With r2SCAN+rVV10, we obtain for MeSH adsorbed on hydroxylated anatase TiO2(001), with 4.7 terminal OH per nm² (not dissociated, surface concentration 0.78E14 cm-2) (remark: not checked against measurements; the real surface's reconstruction is left out) an adsorption energy, negative when adsorption is favourable of -0.60 eV. With r2SCAN+rVV10, we obtain for CO adsorbed on a free monolayer of WSe2 (coverage 0.66 per nm², intact) (remark: not checked against measurements) an adsorption energy, negative when adsorption is favourable of -0.11 eV. With rev-vdW-DF2//r2SCAN+rVV10, we obtain for atomic H adsorbed on fluorinated monoclinic ZrO2(001), with 7.5 bridging F per nm² (adsorbate loading of 0.93 per nm²) (remark: not checked against measurements) an adsorption energy, negative when adsorption is favourable of -1.27 eV and an adsorption energy with respect to 1/2 H$_2$(g) of 1.16 eV. Calculations on adsorbed Al(N(CH$_3$)$_2$)2[MeC(NMe)2] on the aluminum/nickel-terminated (110) surface of NiAl (Me-amd: N,N'-dimethylacetamidinate) with RPBE//rev-vdW-DF2 (remark: the same calculation in rev-vdW-DF2 missed its lab check) yield a surface binding energy of the adsorbate, E$_b$ (negative if bound) of 0.03 eV and a reaction energy to form it from solid aluminum and gaseous CH$_4$, NH$_3$ and H$_2$ of 8.75 eV. Calculations on AlCl3 on the (0001) face of α-quartz SiO2 with 9.7 F per nm² (adsorbed without dissociation, 0.70/nm²) with r2SCAN+rVV10 (remark: not checked against measurements; counts from the monomer, though the vapour can be largely dimers) yield an adsorption energy, negative when adsorption is favourable of -0.69 eV. Calculations on adsorbed AlF$_3$ on Mo(321) with r2SCAN+rVV10//rev-vdW-DF2 (remark: the same calculation in rev-vdW-DF2 missed its lab check) yield a surface binding energy of the adsorbate, E$_b$ (negative if bound) of -3.08 eV and a formation energy with Al(s), HF(g) and H$_2$(g) as reference states of -6.87 eV. With RPBE-D3//r2SCAN+rVV10, we obtain for WF$_6$ bound to hydroxylated monoclinic HfO$_2$($\bar{1}$11), areal OH densities: terminal 2.3/nm², bridging 2.3/nm² (not dissociated, surface concentration 0.76E14 cm-2) (remark: not checked against measurements) an adsorption energy, negative when adsorption is favourable of -1.28 eV. With RPBE-D3//r2SCAN+rVV10, we obtain for AlMe2Cl adsorbed on amorphous Si2N2O with 1.7 NH2, 3.4 OH and 3.4 NH per nm² (not dissociated, surface concentration 0.85E14 cm-2) (remark: not checked against measurements; one small patch, and a learned potential made the glass; counts from the monomer, though the vapour can be largely dimers; the surface is metastable, as it has a lower form) an adsorption energy, negative when adsorption is favourable of -1.35 eV. Calculations on HCl adsorbed on Si-terminated ZrSi2(021) (axes c < a < b) with RPBE//rev-vdW-DF2 (remark: the same calculation in rev-vdW-DF2 missed its lab check; some starts fell apart, so it may be short-lived) yield a surface binding energy of the adsorbate, E$_b$ (negative if bound) of 0.18 eV. With r2SCAN+rVV10, we obtain for clean amorphous InGaZnO$_4$ with adsorbed SiH$_2$Cl$_2$ (not dissociated, surface concentration 0.86E14 cm-2) (remark: not checked against measurements; one small patch, and a learned potential made the glass; at best metastable, as a reacted form is lower in r2SCAN+rVV10) an adsorption energy, negative when adsorption is favourable of -0.98 eV. Calculations on IrF$_6$ adsorbed on Si-terminated IrSi(011) (axes b < a < c) with rev-vdW-DF2 (remark: this method missed its lab check) yield a surface binding energy of the adsorbate, E$_b$ (negative if bound) of -4.36 eV and a formation energy with Ir(s), HF(g) and H$_2$(g) as reference states of 1.63 eV. Calculations on HfCp(NMe2)3 adsorbed on bare bixbyite In2O3(111) (not dissociated, surface concentration 0.56E14 cm-2) with r2SCAN+rVV10 (remark: not checked against measurements) yield an adsorption energy, negative when adsorption is favourable of -2.70 eV. Calculations on XeF$_2$ adsorbed on hydroxylated α-Al$_2$O$_3$(0001) with 15.3 × 10¹⁴ bridging OH per cm² (not dissociated, surface concentration 0.73E14 cm-2) with r2SCAN+rVV10 (remark: not checked against measurements) yield an adsorption energy, negative when adsorption is favourable of -0.56 eV. Calculations on the Al(N(CH$_3$)$_2$)2(acac) adsorbate on the (Al,Sc)-terminated Al$_3$Sc(111) slab (acac: acetylacetonate) with rev-vdW-DF2 (remark: this method missed its lab check) yield a surface binding energy of the adsorbate, E$_b$ (negative if bound) of -2.03 eV and a formation energy with Al(s), CH$_4$(g), H$_2$O(g), NH$_3$(g) and H$_2$(g) as reference species of 4.77 eV. Calculations on Si$_{0.5}$Ge$_{0.5}$(100)-(2×1) with Cl-capped dimers (one Cl per dimer atom) and adsorbed H$_2$O (not dissociated, surface concentration 0.82E14 cm-2) with rev-vdW-DF2//r2SCAN+rVV10 (remark: not checked against measurements; one random arrangement of the alloy) yield an adsorption energy, negative when adsorption is favourable of -0.45 eV. Calculations on AlMe2Cl adsorbed on bare bixbyite Y2O3(111) (coverage 0.52 per nm², intact) with RPBE-D3//r2SCAN+rVV10 (remark: not checked against measurements; partly dissociated, with a bond stretched by over 18%; counts from the monomer, though the vapour can be largely dimers) yield an adsorption energy, negative when adsorption is favourable of -3.10 eV. With r2SCAN+rVV10, we obtain for atomic H on mono-Cl-terminated Si(111) (adsorbate loading of 0.87 per nm²) (remark: not checked against measurements; at best metastable, as a reacted form is lower in r2SCAN+rVV10; a bond of the surface opens) an adsorption energy, negative when adsorption is favourable of -0.55 eV and an adsorption energy with respect to 1/2 H$_2$(g) of 1.79 eV. With rev-vdW-DF2, we obtain for CH3 adsorbed on TiN(111), with a full layer of NH in the places of the next N (coverage 1.08 per nm², intact) (remark: not checked against measurements; an idealized termination; at best metastable, as a reacted form is lower in r2SCAN+rVV10; a bond of the surface opens) an adsorption energy, negative when adsorption is favourable of -1.58 eV. With RPBE-D3//r2SCAN+rVV10, we obtain for the HCOOH/monoclinic WO$_3$(001) adsorption system, bare surface (not dissociated, surface concentration 0.92E14 cm-2) an adsorption energy, negative when adsorption is favourable of -0.69 eV. Calculations on Co(CO)4 adsorbed on Al/Co-terminated CoAl(110) with rev-vdW-DF2 (remark: this method missed its lab check; some starts fell apart, so it may be short-lived) yield a surface binding energy of the adsorbate, E$_b$ (negative if bound) of -3.90 eV and a reaction energy to form it from solid cobalt and gaseous CH$_4$, H$_2$O and H$_2$ of 4.74 eV. Calculations on CoCp2 adsorbed on a free monolayer of MoS2 (not dissociated, surface concentration 0.72E14 cm-2) with r2SCAN+rVV10 (remark: not checked against measurements; the gap nearly closes, so it's sensitive to the cell and method) yield an adsorption energy, negative when adsorption is favourable of -0.71 eV. Calculations on N(CH$_3$)$_3$ adsorbed on the Al/Rh-terminated RhAl(110) surface with r2SCAN+rVV10//rev-vdW-DF2 (remark: the same calculation in rev-vdW-DF2 missed its lab check) yield a surface binding energy of the adsorbate, E$_b$ (negative if bound) of -1.13 eV and an energy of formation from CH$_4$(g), NH$_3$(g) and H$_2$(g) of 1.83 eV. Calculations on CF$_2$ on clean Ta-terminated θ-TaN(0001) (not dissociated, surface concentration 1.12E14 cm-2) with r2SCAN+rVV10 (remark: this method missed its lab check; the surface is metastable, as it has a lower form; at best metastable, as a reacted form is lower in r2SCAN+rVV10) yield an adsorption energy, negative when adsorption is favourable of -3.39 eV. With r2SCAN+rVV10//rev-vdW-DF2, we obtain for the AlH$_3$(N(CH$_3$)$_3$) surface species on Co(0001) (remark: the same calculation in rev-vdW-DF2 missed its lab check) a surface binding energy of the adsorbate, E$_b$ (negative if bound) of -3.05 eV and a reaction energy to form it from solid aluminum and gaseous CH$_4$, NH$_3$ and H$_2$ of -0.12 eV. With vdW-DF2, we obtain for Si2Cl6 adsorbed on bare Ta(110) (coverage 0.81 per nm², intact) (remark: the same calculation in r2SCAN+rVV10 missed its lab check; at best metastable, as a reacted form is lower in r2SCAN+rVV10) an adsorption energy, negative when adsorption is favourable of -0.41 eV. With RPA@PBEsol//r2SCAN+rVV10, we obtain for aniline adsorbed on β-Si3N4(0001) with 6.0 OH and 6.0 NH per nm² (coverage 0.67 per nm², intact) (remark: not checked against measurements; the surface is metastable, as it has a lower form) an adsorption energy, negative when adsorption is favourable of -0.61 eV. With RPBE//rev-vdW-DF2, we obtain for HCl adsorbed on Ir(111) already carrying 5.8 CO adsorbates per square nanometre (surface cell area 1.03 nm²) (remark: the same calculation in rev-vdW-DF2 missed its lab check on clean surfaces) a surface binding energy of the adsorbate, E$_b$ (negative if bound) of 0.20 eV. Calculations on SiH$_4$ on acac-precovered Rh(111) (1.9 acac/nm²) (1.57 nm² cell, acac: acetylacetonate) with r2SCAN+rVV10//rev-vdW-DF2 (remark: the same calculation in rev-vdW-DF2 missed its lab check on clean surfaces; an adsorbed state may be short-lived; it may split as it lands; the slab's lower magnetic state isn't used) yield a surface binding energy of the adsorbate, E$_b$ (negative if bound) of -0.50 eV. Calculations on C2H4 adsorbed on Si-terminated TiSi(210) (axes b < c < a) with r2SCAN+rVV10//rev-vdW-DF2 (remark: the same calculation in rev-vdW-DF2 missed its lab check) yield a surface binding energy of the adsorbate, E$_b$ (negative if bound) of -0.85 eV and a formation energy ΔE$_f$ with respect to gaseous CH$_4$ and H$_2$ of 1.77 eV. Calculations on SiMe3(NHSiMe3) adsorbed on hydroxylated wurtzite ZnO(10-10), with 3.0 terminal OH, 3.0 bridging OH and 3.0 H2O per nm² (coverage 0.75 per nm², intact) with RPBE-D3//r2SCAN+rVV10 (remark: not checked against measurements) yield an adsorption energy, negative when adsorption is favourable of -0.94 eV. Calculations on Mo(C6H6)2 adsorbed on bare Cu2O(111) (coverage 0.81 per nm², intact) with HSE06-D3//r2SCAN+rVV10 (remark: not checked against measurements; at best metastable, as a reacted form is lower in r2SCAN+rVV10) yield an adsorption energy, negative when adsorption is favourable of -1.46 eV. With optB88-vdW//rev-vdW-DF2, we obtain for SiH$_2$Br$_2$(ads) on Si-terminated MoSi$_2$(112), tetragonal phase (remark: the same calculation in rev-vdW-DF2 missed its lab check) a surface binding energy of the adsorbate, E$_b$ (negative if bound) of -0.55 eV and an energy of formation from HBr(g), SiH$_4$(g) and H$_2$(g) of -2.12 eV.